Simulation summary

MgSiAsP (Cc, No. 9) by r2SCAN shifted to the HSE06 gap → refractive index at 589 nm for light polarized at 4° to a 3.13, refractive index at 589 nm for light polarized along b 3.14, index of refraction at 589 nm almost perpendicular to the ab-plane 3.20
Ag₂TeSeS₂ (Cc, No. 9) by r2SCAN shifted to the HSE06 gap → index of refraction at 589 nm for light polarized 14° from the c-axis 3.48, refractive index at 589 nm for light polarized at 10° to a 3.65, refractive index at 589 nm for light polarized along b 3.71
SrAu₂(SO₄)₄ (Fddd, No. 70) by r2SCAN shifted to the HSE06 gap → n_a(589 nm) 1.89, refractive index at 589 nm for light polarized along b 1.95, refractive index at 589 nm for light polarized along c 1.63
Li₂UCl₅ (Pmmn, No. 59) by r2SCAN+U shifted to the HSE06 gap → n_a(589 nm) 1.88, refractive index at 589 nm for light polarized along b 1.81, refractive index at 589 nm for light polarized along c 1.77